When an InGaAs₂(100) [zincblende (110)]/SiO₂(100) [I-42d] stack is calculated with r²SCAN+rVV10 with HSE06 band edges, the valence offset (film less substrate) is 4.50 eV and the conduction offset (film less substrate) is -2.77 eV.